Calculated properties

When the V_Ga–F_O pair in β-Ga2O3 in C2/m (on the Ga site with 4 O neighbours at a mean 1.84 Å and the O site with 3 Ga neighbours at a mean 1.91 Å, net spin 1 μB at charge -1 and 0 μB at charge -2, in a metastable form at charge -1) is calculated with DD-r2SCAN, the mass-weighted displacement ΔQ between the charge states (-1/-2) is 2.55 amu^½ Å and the largest displacement of an atom between the charge states (-1/-2) is 0.15 Å.
When an O atom (bonded to 2 Ga and 1 Zn at 1.83 to 1.91 Å) in a-InGaZnO (In:Ga:Zn = 2:3:1) (defect-free, quenched sample 6) is calculated with HSE06 on r2SCAN geometries (remark: such values missed their lab check; a learned potential made the glass), the quadrupole coupling C_Q of ¹⁷O is 6.05 MHz.